First-principles data

We ran DFT-HSE06 on MnMoO4 (Cm) and found that its formation energy is -1.9 eV per atom. As measured, MnMoO4 (C2/m) has a formation enthalpy of -1192 kJ/mol (298 K).